Within hybrid DFT (HSE06), Pd on Si's site in α-quartz SiO2 (P3221) (net spin 2 μB at charge 0 and 1 μB at charge -1, in a metastable form at charge 0) (remark: a lower state was found) is found to have a (0/-) acceptor level above the valence band of 2.75 eV and a (0/-) acceptor level below the conduction band of 5.08 eV. Within PBEsol ΔSCF on r2SCAN+rVV10 geometries, a surface Ru atom (bonded to 9 Ru, and to N of the adsorbate; 0.1 Å above the adsorbate-free surface's top heavy atom; one of 4 alike) beside reacted Sn(NMe2)4 (split into C6H18N3Sn (on Ru) and C2H6N (on Ru)) on pristine ruthenium (0001) substrate (at a coverage of 0.99/nm²) (remark: its lab check passed, but had no case like this; other products may be lower) is found to have a Ru 3d5/2 BE (vs. E_F, one-point calibration to experiment) of 279.82 eV and a Ru 3d5/2 binding energy shift relative to the substrate peak of -0.17 eV. Within CCSD(T)//ωB97X-D3(BJ), gas-phase dissociative attachment (e + WO₂(NH₂) → NH₂⁻ + WO₂) (remark: not checked against measurements) is found to have a reaction threshold energy from thermochemistry at 0 K of 3.82 eV. Within one-shot HSE06 on r2SCAN+rVV10 orbitals and geometries, a free-standing (111) film of 5 cation layers cut from monoclinic (P21/c) HfO2 (with 2 H2O taken up on each face per 49 Å² cell) (remark: not checked against measurements; sensitive to the arrangement of H; the k-mesh can miss a band edge) is found to have an electron affinity measured from the bulk E_C to the mean of the two surface vacuum levels of 1.85 eV. A Ga atom (neighbours O at 1.84, 1.84 and 1.87 Å; H at 1.55 Å; nearest metal Ga at 3.11 Å; 1.55 Å from the defect) at interstitial H (charge -1; as H on metal; nearest metals Ga at 1.5 Å, In at 1.9 Å, In at 3.1 Å, Ga at 3.2 Å and Ga at 3.2 Å) in amorphous ternary oxide containing indium and gallium in a mole ratio of 1 to 1 was studied in r2SCAN ΔSCF (remark: not checked against measurements; a learned potential made the glass; usually not the lowest form at this charge; without the cell's charged background, about 0.2 eV higher per unit of positive charge), where its Ga 2p XPS binding energy shift vs. the mean over Ga atoms in the defect-free film equals -0.25 eV. Within RPBE//rev-vdW-DF2, the reaction SiC(CH3)(NCH3)2* → Me-amd* + Si* on Ir(111) (Me-amd: N,N'-dimethylacetamidinate) (remark: not checked against measurements) is found to have a ΔE_r (each adsorbed species calculated separately) of -3.04 eV. Within LAK on r2SCAN geometries, a Zn atom (bonded to 4 O; 3.25 Å from the defect) at interstitial H (charge -1; as H on metal; nearest metals Zn at 1.7 Å, Zn at 1.9 Å, Ga at 2.4 Å, Ga at 3.2 Å and Zn at 3.3 Å) in amorphous ternary oxide containing gallium and zinc in a mole ratio of 1 to 1 (remark: such values missed their lab check; a learned potential made the glass; usually not the lowest form at this charge) is found to have a ⁶⁷Zn quadrupolar coupling constant C_Q of -14.5 MHz. The reaction Mo(cht)(CO)3 → Mo(cht)(CO)3* (between the inhibitors; Mo(cht)(CO)3 = tricarbonyl(cycloheptatriene)molybdenum) at a full inhibitor layer of 3-hexyne (bound by hexyne → C6H9* + ½ H2; 3.4 per nm²), less one molecule per cell, on bare W(110) (1.48 nm² cell) was studied in r2SCAN+rVV10 (remark: not checked against measurements), where its energy change of reaction from isolated reactants to adsorbed products equals -3.59 eV. the gas-phase addition of BCl₃ to MoOF₄ to form Mo(BCl₂O)ClF₄ was studied in CCSD(T)//ωB97X-D3(BJ) (remark: not checked against measurements), where its molar reaction enthalpy Δ_rH at T = 298 K equals 31.2 kJ mol⁻¹. The reaction [C4H9O3P]H* + Hf(NEtMe)4 → [C4H9O3P]Hf(NEtMe)3* + HNEtMe (Hf(NEtMe)4 = tetrakis(ethylmethylamido)hafnium) at a full inhibitor layer of butylphosphonic acid (bound by BuPO3H2 → PC4H10O3* + ½ H2; 5.4 per nm²), less one molecule per cell, on clean (111) surface of copper (1.48 nm² supercell, gas pressure 10 Pa) was studied in transition-state theory on optB88-vdW//r2SCAN+rVV10 (remark: not checked against measurements; an unconfirmed saddle; the reference layer relaxed to a lower form; with estimated vibrations), where its Arrhenius E_a of the reaction from the adsorbed state at 250 °C equals 1.49 eV, its log10 of the forward rate constant from the adsorbed state (s⁻¹) at 250 °C equals -3.5 and its decadic logarithm of the reaction probability per incident molecule at 250 °C equals -16.7. Within ωB97M-V/SMD//B3LYP-D4, the fifth transition state in the aqueous cleavage of the Si-H bond of Si(SiH3)(NH2)(OH)-H (a cluster model of silicon with nitrogen) by F⁻ (3 further explicit waters, etchant at 1 mol/L, associative path; at this point: H transfer) is found to have an IAO-derived charge of the silicon center of 1.54 e and a net atomic charge of the leaving H from IAO population analysis of -0.51 e. Al on C's site in C (Fd-3m) (charge 0, spin 1/2, about C3v symmetry, nucleus: C with 4 C at 1.52 to 1.56 Å, 4.17 Å from the atom with the most spin, mean of 3 alike) was studied in r2SCAN on HSE06 geometries, where its Voronoi atomic spin population ρ equals 0.012 electrons.